Simulation summary

Sc$_{4}$Sb$_{3}$Se (#25)
functional: DFT-HSE06
near-Fermi-level density of states (DOS, window half-width ≈ 0.4 eV): 0.315 states/eV per atom

GdCo2B2C (I4/mmm), (100) surface, 3.5 Å film
functional: DFT-PBEsol
near-Fermi-level density of states (DOS, window half-width ≈ 0.2 eV): 0.689 states/eV per atom
spin polarization around the Fermi energy: 13.03 %
largest on-site spin moment: 6.770 Bohr magnetons

scheelite-type UGeO$_{4}$, (001) face, 8.2 Å thick layer
functional: PBEsol+SOC
E$_{vac}$ − E$_{VBM}$: 4.2 eV

VCo3 (Pm-3m), Pt substituting for V, 1 in 8
functional: PET-OMat-S (machine-learned potential)
substitution energy: 1.4 eV

AgCuHgSiS$_{4}$ (#82), (100) face, 13.8 Å thick layer
functional: DFT-r2SCAN
work function: 5.7 eV

NaCrF$_{6}$ (sodium chromium fluoride) (#148)
functional: DFT-PBEsol
near-Fermi-level density of states (DOS, window half-width ≈ 0.4 eV): 0.520 states/eV per atom
spin polarization around the Fermi energy: 99.53 %
largest on-site spin moment: 0.869 Bohr magnetons

intermetallic Zn$_{2}$In$_{3}$, film with its surfaces parallel to the (100) planes, ≈11 Å thick, In → Al substitution at the outermost In sites
functional: EV93
remark: doubtful
near-Fermi-level density of states (DOS, window half-width ≈ 0.2 eV): 0.472 states/eV per atom

Ca2H3Br (P-3m1), (10-10) surface, 10.0 Å film
functional: BLYP
remark: doubtful: it includes the strain energy of another functional's geometry
surface formation energy: 0.7 J/m^2

Sn$_{5}$O$_{6}$ (tin oxide) (#14), $\mathrm{F_{O}}$ (site 2 of 3), 1 in every 24 substituted
functional: SevenNet-0 (machine-learned potential)
remark: doubtful: it includes the strain energy of another functional's geometry
substitution energy: -0.2 eV

CuFeSb, (100) film, about 8 Å thick, with Au for the outermost Cu
functional: DFT-HSE06
remark: doubtful
work function: 4.6 eV

intermetallic CoCu$_{2}$Al$_{4}$ (#12), (100) face, 12.5 Å thick layer
functional: HISS
remark: doubtful: it includes the strain energy of another functional's geometry
surface formation energy: 1.1 J/m^2

SrFeB (strontium iron boride) (#129), (100) face, 7.4 Å thick layer
functional: HSEsol
remark: doubtful
work function: 3.2 eV

LiPoO2Br (P21/m), (010) surface, 6.1 Å film
functional: DFT-HSE06
conduction band minimum below the vacuum level: 2.9 eV

intermetallic Fe$_{2}$Ir$_{3}$ (#166), (10$\bar{1}$1) face, 9.2 Å thick layer
functional: DFT-PBEsol
net magnetic moment μ: 1.0 μB/atom

intermetallic BaLa$_{2}$Zn$_{3}$ (#123), (101) face, 14.3 Å thick layer
functional: DFT-r2SCAN
surface formation energy: 0.9 J/m^2

intermetallic Ag$_{5}$Cu$_{3}$ (#12), $\mathrm{Co_{Cu}}$ (12-fold site), 1 in every 9 substituted
functional: DFT-r2SCAN
lattice parameter along the a axis: 9.547 Å
cell length b: 2.864 Å
cell parameter along the c axis: 9.289 Å
average distance from the impurity site to the 12 nearest atoms: 2.691 Å
volume change per atom: 0.247 %

KSb (P21/c), Sr substituting for K (next to 2 K and 7 Sb), 1 in 16
functional: PET-OMat-S (machine-learned potential)
substitution energy: -0.5 eV

intermetallic TaPd$_{3}$, film with its surfaces parallel to the (10$\bar{1}$0) planes, t$_{film}$ ≈ 14 Å, surface ∥ parent {10-10}_hex, Ni replacing the outermost Pd
functional: DFT-HSE06
work function: 4.8 eV

ordered Mg$_{2}$Si$_{0.25}$Sn$_{0.75}$ (#221)
functional: DFT-r2SCAN
theoretical band gap E$_{g}$: 0.3 eV

intermetallic NbAu$_{4}$ (#139), (101) face, 8.6 Å thick layer
functional: r²SCAN+SOC
work function: 4.8 eV

intermetallic NbV$_{2}$Ga$_{2}$ (#127), $\mathrm{Fe_{V}}$, 1 in every 12 substituted
functional: DFT-PBEsol
near-Fermi-level density of states (DOS, window half-width ≈ 0.4 eV): 0.689 states/eV per atom
spin polarization around the Fermi energy: 2.95 %
total spin moment m$_{s}$ of the cell: 1.954 Bohr magnetons
largest on-site spin moment: 1.818 Bohr magnetons

Ta$_{4}$NbVN$_{6}$ (tantalum niobium vanadium nitride) (#174)
functional: r²SCAN+SOC
near-Fermi-level density of states (DOS, window half-width ≈ 0.4 eV): 0.158 states/eV per atom

intermetallic Sc$_{5}$PtIn$_{4}$ (#123), (101) face, 9.6 Å thick layer
functional: DFT-PBEsol
near-Fermi-level density of states (DOS, window half-width ≈ 0.2 eV): 0.919 states/eV per atom

Sr$_{2}$FeO$_{3}$Br (#129), two-dimensional (2D) nanosheet, 1-layer slab
functional: PBEsol+DMFT
theoretical band gap E$_{g}$: 2.9 eV

YNpSb2 (P4/mmm)
functional: DFT-PBEsol
lattice parameter along the a axis: 4.326 Å
cell parameter along the c axis: 6.099 Å
crystallographic density D$_{x}$: 8.287 g cm⁻³
avg. NN distance r$_{NN}$: 3.049 Å
shortest interatomic distance: 3.049 Å

Ti$_{2}$PS$_{2}$ (#166)
functional: rVV10
near-Fermi-level density of states (DOS, window half-width ≈ 0.2 eV): 0.517 states/eV per atom
arithmetic mean of the Voigt and Reuss shear moduli: 31.80 GPa
E$_{VRH}$: 80.06 GPa
elastic modulus C$_{11}$: 155.0 GPa
elastic modulus C$_{12}$: 41.38 GPa
elastic modulus C$_{13}$: 21.36 GPa

intermetallic Mg$_{15}$Sc (#187)
functional: DFT-r2SCAN
near-Fermi-level density of states (DOS, window half-width ≈ 0.4 eV): 0.458 states/eV per atom

indium bismuthide (#129)
functional: vdW-DF3-opt1
near-Fermi-level density of states (DOS, window half-width ≈ 0.2 eV): 0.262 states/eV per atom
mean Fermi speed: 6.665 10⁵ m/s

K$_{3}$WS$_{4}$ (potassium tungsten sulfide) (#217), (001) face, 11.4 Å thick layer
functional: r²SCAN+SOC
remark: doubtful
near-Fermi-level density of states (DOS, window half-width ≈ 0.2 eV): 0.767 states/eV per atom

ordered In$_{0.5}$Ga$_{0.5}$Bi (#122), (110) face, 9.2 Å thick layer
functional: DFT (LDA)
conduction band minimum below the vacuum level: 4.0 eV

Ba5Mg4In4 (C2/m)
functional: PET-OMAD-S (machine-learned potential)
lowest zone-center optical phonon frequency (negative if imaginary): 31.41 1/cm

CdHg$_{3}$SeTe$_{3}$ (#38), $\mathrm{In_{Hg}}$ (next to 1 Se and 3 Te), 1 in every 12 substituted
functional: r²SCAN+SOC
remark: doubtful: it includes the strain energy of another functional's geometry
substitution energy: -0.1 eV